An ordered monolayer of the phosphonic acid C6H7O3P (R-PO(OH)2 → RPO3H* + H*, R = phenyl, H* on a surface anion) on clean α-Al$_{2}$O$_{3}$(1$\bar{1}$02) surface (areal density 4.11 nm⁻², 2-molecule supercell) was studied in r²SCAN+rVV10 on rev-vdW-DF2 geometries (remark: not checked against measurements; protons moved, so the layer isn't quite the equation's product), where its per-molecule reaction energy ΔE$_{r}$ (from the uncoated surface and gaseous reactant, ΔE$_{r}$ < 0 favorable) equals -4.71 eV.
An ordered monolayer of the phosphonic acid C7H9O3P (R-PO(OH)2 → RPO3H* + ½ H2, R = benzyl) on Al(111) (clean surface) (areal density 4.84 nm⁻², 2-molecule supercell) was studied in rev-vdW-DF2 (remark: not checked against measurements; a thicker slab binds a little more weakly), where its per-molecule reaction energy ΔE$_{r}$ (from the uncoated surface and gaseous reactant, ΔE$_{r}$ < 0 favorable) equals -2.63 eV and its area-normalised energy of reaction between the uncoated substrate and the vapour (negative when exothermic) equals -12.7 eV/nm².
Within r²SCAN+rVV10 on rev-vdW-DF2 geometries, an ordered monolayer of the amine C6H7N (R-NH2 → RNH2*, R = phenyl) on bare Rh(111) (4.02 molecules per nm², 2 per cell) (remark: not checked against measurements) is found to have a per-molecule reaction energy ΔE$_{r}$ (from the uncoated surface and gaseous reactant, ΔE$_{r}$ < 0 favorable) of -1.36 eV and a substrate work function before coating of 5.24 eV.
Within BEEF-vdW on rev-vdW-DF2 geometries, an ordered monolayer of the thiol C6HF5S (R-SH → RS* + H*, R = pentafluorophenyl, H* on a surface anion) on clean rutile SnO$_{2}$(110) slab (areal density 2.33 nm⁻², 1-molecule supercell) (remark: not checked against measurements; sensitive to the slab's thickness) is found to have a per-molecule reaction energy ΔE$_{r}$ (from the uncoated surface and gaseous reactant, ΔE$_{r}$ < 0 favorable) of -1.90 eV.
An ordered monolayer of the thiol C11H24S (R-SH → RS* + H*, R = undecyl, H* on a surface anion) on bare AlN(10-10) (4.32 molecules per nm², 2 per cell) was studied in r²SCAN+rVV10 on rev-vdW-DF2 geometries (remark: not checked against measurements), where its per-molecule reaction energy ΔE$_{r}$ (from the uncoated surface and gaseous reactant, ΔE$_{r}$ < 0 favorable) equals -3.99 eV.
Within rev-vdW-DF2, an ordered monolayer of C6H6O (R-OH → RO* + H*, R = phenyl, H* on a surface anion) on TiO$_{2}$ (anatase, (101) surface, no adsorbates) (areal density 5.17 nm⁻², 2-molecule supercell) (remark: not checked against measurements) is found to have a per-molecule reaction energy ΔE$_{r}$ (from the uncoated surface and gaseous reactant, ΔE$_{r}$ < 0 favorable) of -1.03 eV and an area-normalised energy of reaction between the uncoated substrate and the vapour (negative when exothermic) of -5.3 eV/nm².
An ordered monolayer of the sulfonic acid C10H5F17O3S (R-SO3H → RSO3* + ½ H2, R = 1H,1H,2H,2H-perfluorodecyl) on Ta(110) (clean surface) (areal density 2.61 nm⁻², 1-molecule supercell) was studied in r²SCAN+rVV10 on rev-vdW-DF2 geometries (remark: not checked against measurements), where its per-molecule reaction energy ΔE$_{r}$ (from the uncoated surface and gaseous reactant, ΔE$_{r}$ < 0 favorable) equals -3.55 eV and its substrate work function before coating equals 5.02 eV.
Within optB88-vdW on rev-vdW-DF2 geometries, an ordered monolayer of the sulfonic acid C4H10O3S (R-SO3H → RSO3* + H*, R = butyl, H* on a surface anion) on clean wurtzite ZnO(10$\bar{1}$0) slab (areal density 2.39 nm⁻², 2-molecule supercell) (remark: not checked against measurements) is found to have a per-molecule reaction energy ΔE$_{r}$ (from the uncoated surface and gaseous reactant, ΔE$_{r}$ < 0 favorable) of -3.27 eV.
An ordered monolayer of the phosphonic acid C11H26NO3P (R-PO(OH)2 → RPO3H* + ½ H2, R = 11-aminoundecyl) on Ni(111) (clean surface) (areal density 3.21 nm⁻², 1-molecule supercell) was studied in rev-vdW-DF2 (remark: not checked against measurements), where its per-molecule reaction energy ΔE$_{r}$ (from the uncoated surface and gaseous reactant, ΔE$_{r}$ < 0 favorable) equals -2.39 eV, its area-normalised energy of reaction between the uncoated substrate and the vapour (negative when exothermic) equals -7.7 eV/nm² and its substrate work function before coating equals 5.37 eV.
Within BEEF-vdW on rev-vdW-DF2 geometries, an ordered monolayer of the carboxylic acid C7H5F9O2 (R-COOH → RCOO* + ½ H2, R = 1H,1H,2H,2H-perfluorohexyl) on Ag(111) (clean surface) (areal density 3.47 nm⁻², 1-molecule supercell) (remark: not checked against measurements) is found to have a per-molecule reaction energy ΔE$_{r}$ (from the uncoated surface and gaseous reactant, ΔE$_{r}$ < 0 favorable) of -0.59 eV and a substrate work function before coating of 4.63 eV.
An ordered monolayer of the thiol C11H25NS (R-SH → RS* + H*, R = 11-aminoundecyl, H* on a surface anion) on bare monoclinic HfO2(001) (2.53 molecules per nm², 2 per cell) was studied in BEEF-vdW on rev-vdW-DF2 geometries (remark: not checked against measurements; the surface may rebuild to a lower form), where its per-molecule reaction energy ΔE$_{r}$ (from the uncoated surface and gaseous reactant, ΔE$_{r}$ < 0 favorable) equals -1.86 eV.
Within rev-vdW-DF2, an ordered monolayer of the sulfonic acid C6H6O3S (R-SO3H → RSO3* + H*, R = phenyl, H* on a surface anion) on bare tetragonal SrTiO3(001), TiO2-ended (areal density 2.2 nm⁻², 2-molecule supercell) (remark: not checked against measurements) is found to have a per-molecule reaction energy ΔE$_{r}$ (from the uncoated surface and gaseous reactant, ΔE$_{r}$ < 0 favorable) of -2.90 eV and an area-normalised energy of reaction between the uncoated substrate and the vapour (negative when exothermic) of -6.4 eV/nm².